DFT results

According to MACE-MPA-0 (machine-learned potential), a neutral Pb vacancy (site 2 of 3) in MgPb3S3Se [R3m] (32-atom cell, from the pure elements) has an E_form of 1.41 eV.
According to PBEsol, a neutral Sn interstitial in K2TaSnO6 [Fm-3m, #225] (vs. pure elements, 30 atoms/cell) (remark: doubtful) has an E_form of -0.17 eV.
According to r2SCAN-L, a neutral Ba interstitial in BaIrRhB2 [I-4m2, #119] (vs. pure elements, 25 atoms/cell) (remark: doubtful: it includes the strain energy of another functional's geometry) has an E_form of 4.19 eV.
At the MACE-MPA-0 (machine-learned potential) level, a neutral O interstitial in CaTiO3 [R-3, #148] (vs. pure elements, 40 atoms/cell) shows an E_form of 1.08 eV.
At the r²SCAN level, a neutral Fe-on-Ga antisite in FeGa4 [Im-3m] (25-atom cell, Fe-rich) shows an E_form of 0.74 eV.
According to PBEsol, a neutral Al vacancy (site 2 of 3) in InGaAl3P5 [P1] (40-atom cell, from the pure elements) (remark: doubtful) has an E_form of 4.90 eV.
According to HSE06, a neutral N interstitial in Ta3W [P4/mmm, #123] (supercell of 32 atoms, under tungsten-rich conditions) (remark: doubtful: it includes the strain energy of another functional's geometry) has an E_form of -2.28 eV.
According to SevenNet-l3i5 (machine-learned potential), a neutral O interstitial in RuCuZn2 [C2/m, #12] (vs. pure elements, 36 atoms/cell) has an E_form of -0.65 eV.
According to PET-MAD-S 1.6 (machine-learned potential), a neutral Zn vacancy in NbPd5Zn [P4/mmm] (28-atom cell, from the pure elements) has an E_form of 2.12 eV.
At the PET-OMat-S (machine-learned potential) level, a neutral Bi-on-In antisite (site 2 of 2) in In3BiTe4 [I4/mmm] (32-atom cell, from the pure elements) shows an E_form of 0.18 eV.
At the SOGGA level, a neutral In vacancy (site 2 of 5) in In5Ga2Te5Se2 [P1] (42-atom cell, from the pure elements) (remark: doubtful: it includes the strain energy of another functional's geometry) shows an E_form of 0.25 eV.
According to MACE-MPA-0 (machine-learned potential), a neutral missing Sn atom (site 1 of 6) in Sn3Ge4 [Cm, #8] (supercell of 42 atoms, under germanium-rich conditions) (remark: doubtful: a label or description may not fit the structure that was computed) has an E_form of 0.24 eV.
At the HSE06 level, a neutral missing Ni atom (7-fold site) in HfNiSi [R-3m, #166] (vs. pure elements, 36 atoms/cell) (remark: doubtful: it includes the strain energy of another functional's geometry) shows an E_form of 1.61 eV.
At the LDA level, a neutral Te-on-Se antisite (site 2 of 3) in TaWSe3Te [Imm2, #44] (vs. pure elements, 24 atoms/cell) (remark: doubtful: it includes the strain energy of another functional's geometry) shows an E_form of 0.69 eV.
According to HSE06, a neutral missing Au atom in CaLaAuCu [F-43m, #216] (vs. pure elements, 32 atoms/cell) (remark: doubtful: it includes the strain energy of another functional's geometry) has an E_form of 1.92 eV.
At the MACE-MPA-0 (machine-learned potential) level, a neutral missing Ni atom (site 3 of 3) in Ni7Sn [P-6m2, #187] (supercell of 24 atoms, under nickel-rich conditions) shows an E_form of 1.03 eV.
According to PBEsol, a neutral missing Ga atom in LaPdGaN [P4/nmm, #129] (vs. pure elements, 32 atoms/cell) has an E_form of 2.25 eV.
At the HSE06 level, a neutral As vacancy in InGa3AsSb3 [Pmm2] (32-atom cell, from the pure elements) shows an E_form of 2.91 eV.
According to PET-OMat-S (machine-learned potential), a neutral missing Pd atom (site 2 of 2) in BaPd3Ge [Imma, #74] (vs. pure elements, 30 atoms/cell) has an E_form of 0.98 eV.
According to MACE-MPA-0 (machine-learned potential), a neutral Sn-on-Cu antisite in Cu4Zn8Sn [C2/m, #12] (vs. pure elements, 26 atoms/cell) has an E_form of 1.37 eV.
At the vdW-DF3-opt2 level, a neutral Zr-on-Hf antisite (next to 5 Hf, 4 Pd and 4 Zr) in Hf3ZrPd2 [P4mm, #99] (vs. pure elements, 24 atoms/cell) shows an E_form of 0.06 eV.
According to PBEsol, a neutral Nb-on-Rh antisite in NbRhCu4 [F-43m, #216] (vs. pure elements, 24 atoms/cell) has an E_form of 1.36 eV.
At the PBEsol level, a neutral missing Ga atom (site 2 of 4) in Ga4Al2AsSb5 [P1, #1] (vs. pure elements, 36 atoms/cell) (remark: doubtful) shows an E_form of 2.17 eV.
According to r2SCAN+SOC, a neutral missing Au atom (14-fold site) in Sc4Au3In [R-3m, #166] (vs. pure elements, 32 atoms/cell) has an E_form of 2.24 eV.
At the r²SCAN level, a neutral H interstitial in Mn6Ga5 [P6_3/mmc, #194] (supercell of 44 atoms, under gallium-rich conditions) shows an E_form of 0.39 eV.
At the PBEsol level, a neutral missing Pd atom in PdGaO2 [P6_3/mmc, #194] (vs. pure elements, 32 atoms/cell) shows an E_form of 1.73 eV.
At the r2SCAN+rVV10 level, a neutral F vacancy in CaCrF6 [R-3] (32-atom cell, from the pure elements) (remark: doubtful: it includes the strain energy of another functional's geometry) shows an E_form of 3.16 eV.
According to PBEsol, a neutral H interstitial in SnSi5C6 [P-4m2, #115] (vs. pure elements, 48 atoms/cell) has an E_form of 1.79 eV.
At the rVV10 level, a neutral Te-on-Au antisite in AuInTe2 [Pbcn, #60] (vs. pure elements, 32 atoms/cell) (remark: doubtful) shows an E_form of 0.56 eV.
According to SOGGA11, a neutral missing Cu atom (9-fold site) in Hf3Cu4Si2 [P-62m, #189] (vs. pure elements, 27 atoms/cell) (remark: doubtful: it includes the strain energy of another functional's geometry) has an E_form of 0.25 eV.
At the r²SCAN level, a neutral Mn-on-Zn antisite (next to 8 Rh and 6 Zn) in MnRh3Zn4 [P4/mmm, #123] (vs. pure elements, 32 atoms/cell) shows an E_form of -0.04 eV.
According to r²SCAN, a neutral missing Al atom (site 3 of 3) in Hf2CoAl8 [P4/mmm, #123] (vs. pure elements, 33 atoms/cell) has an E_form of 1.99 eV.